DFT results

Crystal	Symmetry	Case	Theory	Remark	¹³C hyperfine A-tensor eigenvalue closest to zero [MHz]	¹³C hyperfine tensor eigenvalue with the second-largest absolute value [MHz]	¹³C hyperfine tensor eigenvalue with the largest absolute value [MHz]	Core-polarization contribution to the ¹³C isotropic hyperfine coupling constant [MHz]
C	Fd-3m	Zn on C's site, charge 0, spin 1, about C2v symmetry, nucleus: C with 4 C at 1.54 to 1.55 Å, 2.53 Å from the atom with the most spin, mean of 2 alike	hybrid DFT (HSE06)	-	2.24	3.56	4.13	-0.84
4H-SiC	P63mc	complex of Si-site Al and Si-site Ge (AlSi–GeSi), 4H polytype, charge 0, spin 1/2, on the hexagonal site of Si and the hexagonal site of Si, about C1 symmetry, nucleus: C with 2 Si at 1.84 to 1.85 Å, 1 Ge at 1.95 Å and 1 Al at 1.99 Å, 3.17 Å from the atom with the most spin	hybrid DFT (HSE06)	probably depends on the cell's size	-1.55	-1.64	48.5	-19.3